Simulation summary

Calculations on L10 CdPd with r2SCAN + spin-orbit coupling + Boltzmann transport (remark: the same calculation in r2SCAN missed its lab check) yield a ρa(673 K), phonon-limited of 10.3 μΩ cm, a c-axis phonon-limited resistivity at 673 K of 5.29 μΩ cm and a ρph,avg at 673 K (average over directions) of 7.82 μΩ cm.